First-principles data

* SiO₂ (amorphous, 4.1 surface OH per nm²), reacted ZrCp(NMe2)3 (turned into C11H24N3Zr (with H from the slab, on O)), coverage = 0.69/nm2: r2SCAN on r2SCAN+rVV10 geometries (remark: one small patch, and a learned potential made the glass; the surface is metastable, as it has a lower form; other products may be lower) ΔE_vac relative to the adsorbate-free surface -0.32 eV
* clean monoclinic HfO₂(1̄11) slab, reacted H2S (split into SH (on Hf) and H (on O)), coverage = 0.76/nm2: r2SCAN on r2SCAN+rVV10 geometries (remark: other products may be lower) ΔE_vac relative to the adsorbate-free surface 0.00 eV
* hydroxyl-terminated α-Al₂O₃(0001) at a bridging OH coverage of 15.3 nm⁻², adsorbed product of the step O-H* + SiH2(NEt2)2 → O-SiH2(NEt2)* + HNEt2, coverage = 0.73/nm2: r2SCAN on r2SCAN+rVV10 geometries (remark: the product may have lower forms) ΔE_vac relative to the adsorbate-free surface 0.08 eV
* Si(100)-(2×1) with the dangling bond of every dimer atom saturated by one F, reacted acetic acid (inserted into a surface Si-Si bond), coverage = 0.85/nm2: r2SCAN on r2SCAN+rVV10 geometries (remark: other products may be lower) ΔE_vac relative to the adsorbate-free surface -0.91 eV